Simulation summary

crystal & symmetry & theory & result \\
\hline
BiSc(BO3)2 & R-3 & AFQMC on the volume (with the RPA's size correction) & auxiliary-field QMC bulk modulus B 144.8 GPa; volume from auxiliary-field quantum Monte Carlo 11.30 Å³ per atom; auxiliary-field quantum Monte Carlo correction to the volume -1.0 % \\
MoZn6 & Fm-3m & r²SCAN & calculated bandgap 0.00 eV \\